First-principles data

| crystal | theory | ΔS of reaction at 1 bar and 298 K [J/(mol K)] | ΔZPE of reaction [kJ/mol] |
|---|---|---|---|
| gas-phase protolysis ScCp3 + N2H4 → Sc(NH2NH)Cp2 + CpH | ωB97X-D3(BJ) | 28.3 | -6.3 |
| the gas-phase protolysis Ni(OH)Cl + H2O → Ni(OH)2 + HCl | ωB97X-D3(BJ) | -12.7 | -6.4 |